First-principles data

La<sub>2</sub>Cr<sub>2</sub>CSi<sub>2</sub> in I4/mmm, no. 139, (100)-oriented surface, 9.9 Å thick by hybrid DFT (HSE06) → work function φ 3.00 eV
Co4Pd3 in Immm, (100) surface, 5.2 Å film by DFT (PBEsol) → work function φ 4.66 eV